Within DFT-r2SCAN, the 12 O atoms (those within 4 Å of the defect) at an O vacancy (charge 0; the missing O was bonded to 3 In; nearest metals In at 1.8 Å, In at 2.3 Å, In at 2.3 Å, Ga at 3.6 Å and Zn at 3.6 Å) in low-density non-crystalline InGaZnO4 (mass density 5.53 g/cm³) (remark: not checked against measurements; a learned potential made the glass) is found to have a mean O 1s ΔBE (initial state, same atoms, defective minus defect-free) of 0.10 eV.